1. (1̄11) HfF₄ surface, reaction Hf* + 4 F* + 3 Si(CH3)3(OCH3)(g) → Hf vacancy + HfF(OCH3)3(g) + 3 SiF(CH3)3(g) at a top Hf atom (originally bonded to 6 F), 1.78 nm^2 surface supercell: r2SCAN+rVV10 (remark: this method missed its lab check on which materials etch) overall reaction energy, normalized per atom removed 2.64 eV
2. bare (111)-oriented aluminum surface, ordered monolayer of the carboxylic acid C13H10O2 (R-COOH → RCOO* + ½ H2, R = biphenyl-4-yl), packing density 4.15 molecules/nm², 2 per supercell: optB88-vdW on rev-vdW-DF2 geometries (remark: not checked against measurements; a thicker slab binds a little more weakly) per-molecule reaction energy ΔEr (from the uncoated surface and gaseous reactant, ΔEr < 0 favorable) -2.84 eV
3. the reaction CH3OH* → CH2OH* + H* on Mo(110) precovered with 7.1 CO per nm², 1.12 nm² cell: r2SCAN+rVV10//rev-vdW-DF2 (remark: not checked against measurements) ΔE_rxn (species adsorbed separately) -0.15 eV
4. reaction Al(C2H5)2(Cp)* → Al(C2H5)2* + (Cp)* on Al/Cu-terminated η2-CuAl(001) (axes b < c < a): RPBE//rev-vdW-DF2 transition-state energy referenced to the vapour-phase reactant 0.38 eV
5. 2H-AlN, point defect Co_Al, q = +1, S = 5/2, approximately C_3v symmetry: PBEsol on HSE06 geometries sum of Al atomic spin populations 0.23 electrons, sum of Co atomic spin populations 2.91 electrons, sum of N atomic spin populations 1.85 electrons
6. HF/H₃O⁺ etching step that cleaves the Ge-F bond of Ge(OH)₃-F in aqueous solution, 3 extra explicit H2O, [preassociated etchant] = 1 M, associative mechanism: B3LYP-D4/C-PCM (remark: this method missed its lab check) ΔG at 25 °C from the lower to the upper of the two points defining the ωB97M-V barrier 29.0 kJ/mol
7. MoCl₄* on Si-terminated Mo₃Si(110) precovered with 8.9 Si*/nm², cell cross-section 1.35 nm^2: rev-vdW-DF2 (remark: this method missed its lab check on clean surfaces; it may split as it lands) weakening of adsorption relative to the clean surface (positive if weaker) 0.99 eV
8. monoclinic Hf₀.₅Zr₀.₅O₂, space group P21/c, doped with silver (6.25% of cation sites) and containing 4.69% compensating oxygen vacancies, fully relaxed, single Hf₁₅Zr₁₅Ag₂O₆₁ SQS: LDA (remark: not checked against measurements) computed electronic band gap (counting any defect levels) 2.2 eV